Computed values

GW (G0W0@LDA) predicts that rhombohedral BaTiO3 (space group R3m) (-1% biaxial strain in the (0001) plane) has a theoretical VBM–CBM gap of 3.86 eV. Experimentally, BaTiO3 (P4mm) has a band gap of 3.3 eV (n-type).

rSCAN gives rutile-type silica (remark: doubtful: it includes the strain energy of another functional's geometry) a relative energy vs. the P6222 polymorph of 111.6 meV/atom.

DFT-PBE gives platinum silicide (PtSi) (space group P2₁3) (at the lattice parameters of NiSi) (remark: doubtful) a density of states within about 0.2 eV of the Fermi energy of 0.222 states/eV per atom.

HSE06@PBE predicts that MoWO6 (space group P4mm) has a theoretical minimum direct band gap of 1.815 eV.